Calculated properties

Formula  Symmetry  System  Theory  Remark  Result
Pt4AgTiCu4  Pmmm  at 10 GPa  r2SCAN+rVV10  -  density of electronic states g(E) within roughly 0.2 eV on either side of the Fermi level 0.465 states/eV per atom
Nb$_3$B$_4$  Immm  +4.5% shear strain between [010] and [001]  r2SCAN+SOC  -  density of electronic states g(E) within roughly 0.2 eV on either side of the Fermi level 0.287 states/eV per atom; E(ε) − E(0) 15.85 meV/atom; σ$_{shear}$ 10.77 GPa
CuIn  P6$_3$/mmc  -1.5% uniaxial strain along [1-100]  DFT (LDA)  -  density of electronic states g(E) within roughly 0.2 eV on either side of the Fermi level 0.419 states/eV per atom; average v$_F$ 10.47 10⁵ m/s; E(ε) − E(0) 0.660 meV/atom; stress along the uniaxial loading direction (positive for tension) -0.710 GPa
MgScZnSn  F$\bar{4}$3m  -  r2SCAN+rVV10  -  density of electronic states g(E) within roughly 0.2 eV on either side of the Fermi level 0.659 states/eV per atom; average v$_F$ 5.712 10⁵ m/s
Nb3AsN  Pm-3m  -  DFT-r2SCAN  -  density of electronic states g(E) within roughly 0.2 eV on either side of the Fermi level 0.344 states/eV per atom; direction-averaged ω$_p$ 4.663 eV; directionally averaged resistivity–mean free path product 14.83 10⁻¹⁶ Ω m²
VPd  P4/mmm  -  rMS-RPBEl  -  density of electronic states g(E) within roughly 0.2 eV on either side of the Fermi level 0.869 states/eV per atom; average v$_F$ 4.001 10⁵ m/s
SnGe$_2$  Pnnm  -  HSE12s  -  density of electronic states g(E) within roughly 0.2 eV on either side of the Fermi level 0.305 states/eV per atom
L21 Co$_2$FeSn  -  -  v2-sregTM  -  density of electronic states g(E) within roughly 0.2 eV on either side of the Fermi level 0.783 states/eV per atom; average v$_F$ 2.796 10⁵ m/s; spin polarization ratio near the Fermi energy -60.16 %; largest on-site spin moment 3.030 Bohr magnetons
TiVSi  P4/nmm  -1% uniaxial strain along [100]  HSEsol  -  density of electronic states g(E) within roughly 0.2 eV on either side of the Fermi level 0.405 states/eV per atom; E(ε) − E(0) -0.587 meV/atom; stress along the uniaxial loading direction (positive for tension) 1.280 GPa
Zr2Cu2Si2AsP  P4mm  -  DFT-PBEsol  -  density of electronic states g(E) within roughly 0.2 eV on either side of the Fermi level 0.175 states/eV per atom; Voigt–Reuss–Hill shear modulus 91.75 GPa; Hill-averaged Young's modulus 227.5 GPa; elastic modulus C$_{11}$ 276.1 GPa; elastic modulus C$_{12}$ 91.17 GPa; elastic modulus C$_{13}$ 95.28 GPa
ZrTaTi$_2$Si$_4$  Pm  -  DFT-HSE06  -  density of electronic states g(E) within roughly 0.2 eV on either side of the Fermi level 0.388 states/eV per atom
cubic perovskite BaMoO3  Pm-3m  -  DFT-PBEsol  -  density of electronic states g(E) within roughly 0.2 eV on either side of the Fermi level 0.366 states/eV per atom
TiFeNiAl  F-43m  +4.5% biaxial strain in the (001) plane, other dimensions held  mBEEF  -  density of electronic states g(E) within roughly 0.2 eV on either side of the Fermi level 0.371 states/eV per atom; average v$_F$ 3.692 10⁵ m/s; spin polarization ratio near the Fermi energy 78.86 %; largest on-site spin moment 1.391 Bohr magnetons; E(ε) − E(0) 50.16 meV/atom; mean in-plane stress σ$_∥$ (positive = tensile) 13.88 GPa
CaPtSiGe$_2$  I4mm  +2.4% biaxial strain in the (110) plane, other dimensions held  SCAN  -  density of electronic states g(E) within roughly 0.2 eV on either side of the Fermi level 0.310 states/eV per atom; E(ε) − E(0) 14.43 meV/atom; mean in-plane stress σ$_∥$ (positive = tensile) 5.024 GPa
AsTe$_2$  P$\bar{3}$m1  -  HSEsol+SOC  -  density of electronic states g(E) within roughly 0.2 eV on either side of the Fermi level 0.556 states/eV per atom; average v$_F$ 9.641 10⁵ m/s
BaCu$_2$  P6/mmm  -  DFT-PBEsol  -  density of electronic states g(E) within roughly 0.2 eV on either side of the Fermi level 0.429 states/eV per atom; average v$_F$ 5.305 10⁵ m/s; Voigt–Reuss–Hill shear modulus 20.76 GPa; Hill-averaged Young's modulus 54.10 GPa; elastic modulus C$_{11}$ 78.55 GPa; elastic modulus C$_{12}$ 37.11 GPa
MgSn2Sb2  Cmc21  -  DFT-PBEsol  -  density of electronic states g(E) within roughly 0.2 eV on either side of the Fermi level 0.262 states/eV per atom; Voigt–Reuss–Hill shear modulus 13.95 GPa; Hill-averaged Young's modulus 37.07 GPa; ν$_H$ 0.329; polycrystalline longitudinal sound velocity 2.991 km s⁻¹; polycrystalline transverse sound velocity 1.511 km s⁻¹
RuGe$_2$  C2/m  +0.5% uniaxial strain along [100]  BLYP  -  density of electronic states g(E) within roughly 0.2 eV on either side of the Fermi level 0.332 states/eV per atom; E(ε) − E(0) 0.176 meV/atom; stress along the uniaxial loading direction (positive for tension) 0.897 GPa
TiRuNi$_2$  P4/mmm  -  DFT (LDA)  -  density of electronic states g(E) within roughly 0.2 eV on either side of the Fermi level 1.109 states/eV per atom; average v$_F$ 2.532 10⁵ m/s
AgCo$_7$  P4/mmm  -  DFT-r2SCAN  doubtful: two programs disagree under PBEsol  density of electronic states g(E) within roughly 0.2 eV on either side of the Fermi level 0.714 states/eV per atom; spin polarization ratio near the Fermi energy -66.67 %
SrTaN$_2$  R$\bar{3}$m  -  DFT (LDA)  -  density of electronic states g(E) within roughly 0.2 eV on either side of the Fermi level 0.358 states/eV per atom; average v$_F$ 5.589 10⁵ m/s
Mn$_2$CdZnO$_4$  I$\bar{4}$2m  on the lattice of Mg2CdZnO4  DFT-r2SCAN  -  density of electronic states g(E) within roughly 0.2 eV on either side of the Fermi level 0.107 states/eV per atom; spin polarization ratio near the Fermi energy 87.68 %; largest on-site spin moment 4.126 Bohr magnetons
PtNi$_5$  Cmmm  on the lattice of CoNi5  DFT-r2SCAN  -  density of electronic states g(E) within roughly 0.2 eV on either side of the Fermi level 1.181 states/eV per atom; spin polarization ratio near the Fermi energy -73.72 %; largest on-site spin moment 0.802 Bohr magnetons
ZrZnCuIn  F$\bar{4}$3m  -  LDA+SOC  -  density of electronic states g(E) within roughly 0.2 eV on either side of the Fermi level 0.351 states/eV per atom; average v$_F$ 4.628 10⁵ m/s
ScPt3Al2  P4/mmm  -  rSCAN  -  density of electronic states g(E) within roughly 0.2 eV on either side of the Fermi level 0.391 states/eV per atom
Pt$_3$Hg$_2$  P$\bar{3}$m1  -  DFT-r2SCAN  -  density of electronic states g(E) within roughly 0.2 eV on either side of the Fermi level 0.618 states/eV per atom
Hf$_2$Ge  I4/mcm  +3% shear strain between [001] and [110]  AM05  -  density of electronic states g(E) within roughly 0.2 eV on either side of the Fermi level 0.388 states/eV per atom
VWPt2  Cmmm  -  DFT-HSE06  -  density of electronic states g(E) within roughly 0.2 eV on either side of the Fermi level 0.456 states/eV per atom; average v$_F$ 5.376 10⁵ m/s; Voigt–Reuss–Hill shear modulus 166.5 GPa; Hill-averaged Young's modulus 421.9 GPa; ν$_H$ 0.267; polycrystalline longitudinal sound velocity 5.416 km s⁻¹
HfVInN  P-3m1  -  DFT-r2SCAN  -  density of electronic states g(E) within roughly 0.2 eV on either side of the Fermi level 0.418 states/eV per atom
W$_2$Nb$_2$CN$_3$  Amm2  on the lattice of Ta2Nb2CN3  DFT-PBEsol  -  density of electronic states g(E) within roughly 0.2 eV on either side of the Fermi level 0.278 states/eV per atom
NbIr$_2$Cu  I4/mmm  -  revTPSS  -  density of electronic states g(E) within roughly 0.2 eV on either side of the Fermi level 0.571 states/eV per atom; average v$_F$ 5.062 10⁵ m/s
beta-W-type Nb$_3$In  -  +1% biaxial strain in the (110) plane, other dimensions held  r2SCAN+SOC  -  density of electronic states g(E) within roughly 0.2 eV on either side of the Fermi level 1.503 states/eV per atom; E(ε) − E(0) 3.659 meV/atom; mean in-plane stress σ$_∥$ (positive = tensile) 3.049 GPa